formula & space group & theory & remark & net magnetic moment [μB/atom] \\
\hline
PtSnGe & P21/c & r2SCAN meta-GGA & - & 0.00 \\
scandium carbide Sc$_{3}$C$_{2}$ & Fddd, #70 & r2SCAN meta-GGA & the magnetic order is undecided & 0.20 \\